DFT results

[rev-vdW-DF2] subsurface interstitial P under the Pd(100) surface, 1.6 P atoms/nm², most stable site 2.15 to 4.3 Å deep: P vibrational frequency (lowest of three modes, frozen lattice) = 392 cm^-1, vibrational wavenumber of P in the frozen host (intermediate mode of three) = 414 cm^-1, highest of the three vibrational frequencies of P (host atoms fixed) = 414 cm^-1